Simulation summary

| Compound | Symmetry | Theory | Calculated bandgap energy [eV] | measured |
|---|---|---|---|---|
| BiLiNpS4 | #74 | r2SCAN+rVV10 | 0.78 | - |
| TiRuRhIr | Pmmm | HSE06 hybrid DFT | 0.00 | - |
| Y2Sc3 | R-3m | r2SCAN meta-GGA | 0.00 | - |
| Li4Am(BO3)2 | P42/mnm | HSE06 hybrid DFT | 0.53 | - |
| β-Li3N | P63/mmc | HSE06 hybrid DFT | 2.28 | Li3N (P6/mmm): band gap = 2.2 eV (300 K) |
| C8H8O6Zn | #15 | HSE06 hybrid DFT | 4.50 | - |
| Mn2Zn | #63 | r2SCAN meta-GGA | 0.00 | - |
| InAlSe2 | C2/c | HSE06 hybrid DFT | 0.57 | - |